When the band of the twist of NH2 bonded to Hf and Si (mixed with the wag of NH2 bonded to Hf and Si; 2 modes per cell) at the reacting site before the step N-HfCl3* + N2H4 → N-HfCl2(NHNH2)* + HCl (earlier: HfCl4 binds at N-H and loses Cl as HCl) on (0001) surface of β-Si₃N₄ bearing 6.0 NH₂ and 6.0 NH per square nanometer (in-plane cell area of 1.5 nm²) is calculated with r2SCAN+rVV10, the relative contribution of the named vibration to the band is 67 %. We ran r2SCAN+rVV10 on the band of the bend of CH bonded to two C and Ru (mixed with the C-C stretch of CH bonded to two C and Ru; the 2nd highest in wavenumber of 3 such; 3 modes per cell) at the reacting site before the step O-H* + O-Ru(EtCp)* → (O)2Ru* + EtCpH (earlier: Ru(EtCp)(dmpd) binds at O-H and loses dmpd as Hdmpd; dmpd = 2,4-dimethylpentadienyl) on amorphous SiO2 with 4.1 OH per nm² (1.5 nm² cell) (remark: one small patch, and a learned potential made the glass) and found that its relative contribution of the named vibration to the band is 52 %.